First-principles data

CaCl2-type PtO2, electron self-trapping; r2SCAN (remark: no self-trapped carrier was found); polaron self-trapping energy 0.00 eV
weberite-type Gd3NbO7 (No. 63), neutral Nb vacancy, Nb-rich; r2SCAN; defect formation enthalpy ΔHf 14.5 eV
perovskite CaHfS3, S-site F, multiplicity 4, Wyckoff letter c, fractional position 0.47, 0.25, 0.62; HSE06; (+/0) donor level above the valence band 2.34 eV; (+/0) donor level below the conduction band 0.00 eV
CaMg3GeN4 (Cm), Al on Ge's site; HSE06; (0/-) acceptor level above the valence band 0.09 eV; (0/-) acceptor level below the conduction band 2.24 eV
monoclinic HfO2 (No. 14), Hf-site Ba complexed with Hf-site Sr; PBE0; (2-/4-) transition level above the valence band 2.58 eV
tetragonal MnNi4(101) (No. 87), terminated by half a plane of Mn, with Ni beneath; r2SCAN; site-projected magnetic moment of the outermost Mn atoms 4.04 μB; site-projected magnetic moment of the outermost Ni atoms 0.95 μB
AgIn2AsS2 (I-4m2), Sn on In's site; DD-RSH-CAM; (+/0) donor level above the valence band 0.99 eV; (+/0) donor level below the conduction band 0.00 eV
rhombohedral LiSbF6 (No. 148), F vacancy; r²SCAN with HSE06 band edges; number of unpaired electrons (q = +1) 0.00; number of unpaired electrons (q = 0) 1; number of unpaired electrons (q = -1) 0.00